Task: estimate the r²SCAN result for Pt3In2 (P63/mmc).
Answer: volume 18.9 Å³/atom

Task: estimate the r²SCAN result for YCo3Ni2 (P6/mmm).
Answer: mean Bader basin volume (Y) 14.1 Å³, mean Bader basin volume (Co) 13.7 Å³ and mean Bader basin volume (Ni) 13.3 Å³